DFT results

When ordered In0.25Al0.75Sb (I-42m) (+2% biaxial strain in (100), no Poisson relaxation) is calculated with DFT (r2SCAN) (remark: doubtful), the average high-frequency dielectric constant is 11.56 and the isotropically averaged refractive index n(λ → ∞) is 3.400. We ran LDA+U on 2H-ScCuO2 (uniaxially strained by -3% along [1-100]) and found that its average high-frequency dielectric constant is 5.342 and its isotropically averaged refractive index n(λ → ∞) is 2.311. We ran DFT (r2SCAN) on ordered MgSiP0.5Sb0.5As (C2) (+3% biaxial strain in (001), no Poisson relaxation) (remark: doubtful) and found that its average high-frequency dielectric constant is 9.494 and its isotropically averaged refractive index n(λ → ∞) is 3.081. When CaAg2Se2 (P-3m1) is calculated with AK13, the average high-frequency dielectric constant is 6.212 and the isotropically averaged refractive index n(λ → ∞) is 2.492. We ran GAM on CsI2 (C2/m) and found that its average high-frequency dielectric constant is 4.300 and its isotropically averaged refractive index n(λ → ∞) is 2.074. We ran SOGGA on CsHgBiBr3Cl3 (P1) and found that its average high-frequency dielectric constant is 3.306 and its isotropically averaged refractive index n(λ → ∞) is 1.818. When NaIn2Cl3 (Immm) is calculated with BLYP (remark: doubtful: it relaxed to a cell whose proportions differ from the given one's by over 8%), the average high-frequency dielectric constant is 3.867 and the isotropically averaged refractive index n(λ → ∞) is 1.966. We ran DFT (PBEsol) on BaSrCdB2O6 (Cm) and found that its average high-frequency dielectric constant is 3.575 and its isotropically averaged refractive index n(λ → ∞) is 1.891. We ran DFT (PBEsol) on CsVOBrCl3 (P1) ((100) in-plane biaxial strain of -2%) (remark: doubtful) and found that its average high-frequency dielectric constant is 3.886 and its isotropically averaged refractive index n(λ → ∞) is 1.971. We ran DFT (r2SCAN) on Ca4AsPF2 (Pmm2) (remark: doubtful) and found that its average high-frequency dielectric constant is 5.647 and its isotropically averaged refractive index n(λ → ∞) is 2.376. When BaHOBr (P63mc) is calculated with HLE16, the average high-frequency dielectric constant is 2.469, the isotropically averaged refractive index n(λ → ∞) is 1.571 and the birefringence n∥ − n⊥ relative to the optic axis is 0.017. When BeInAlSe4 (I-4) is calculated with DFT (PBEsol), the average high-frequency dielectric constant is 7.130 and the isotropically averaged refractive index n(λ → ∞) is 2.670. When ordered Cs1.5Rb0.5AgP (Pm) is calculated with DFT (r2SCAN) (remark: doubtful), the average high-frequency dielectric constant is 5.964 and the isotropically averaged refractive index n(λ → ∞) is 2.442. We ran r2SCAN+D3(BJ) on BeCdGeS4 (I-4) and found that its average high-frequency dielectric constant is 5.605, its isotropically averaged refractive index n(λ → ∞) is 2.368 and its birefringence n∥ − n⊥ relative to the optic axis is -0.031. We ran DFT (PBEsol) on RbNaLiH3 (Imm2) and found that its average high-frequency dielectric constant is 3.269 and its isotropically averaged refractive index n(λ → ∞) is 1.808. When Rb2SICl3Br2 (Fmm2) is calculated with DFT (r2SCAN), the average high-frequency dielectric constant is 4.175 and the isotropically averaged refractive index n(λ → ∞) is 2.043.